* CaTiO₃/CaZrO₃ superlattice (perovskite structure, (111) orientation), repeating sequence of 1 then 1 cation planes, unstressed cell: DFT (LDA) (remark: not checked against measurements) formation energy relative to 0.5 perovskite CaTiO₃ + 0.5 perovskite CaZrO₃ 65.4 meV per formula unit